Simulation summary

F9NpTh in P422, tetragonal by r2SCAN -> mean atomic volume 12 Å³/atom
Cu2GeTe3 in Imm2 by r²SCAN+rVV10 -> net spin moment 0.0 μB per atom
Pt5Y in P6/mmm, hexagonal by r2SCAN -> mean atomic volume 18 Å³/atom
FeNb2S4 in Pc, monoclinic by r²SCAN+rVV10 -> enthalpy of formation -1.1 eV/atom
CMnO3 in P2/c, monoclinic by r²SCAN+U -> computed minimum direct band gap 4.30 eV
NiO8Re2 in C2/m, monoclinic by PBEsol+DMFT at 600 K -> share of the density of states projected onto magnetic ions at the poorer edge of that gap 1 %
Ge2K3Pt4 in P-62m, hexagonal by r²SCAN+rVV10 -> enthalpy of formation -0.2 eV/atom
CdHgP8 in P-1, triclinic by r2SCAN -> enthalpy of formation -0.1 eV/atom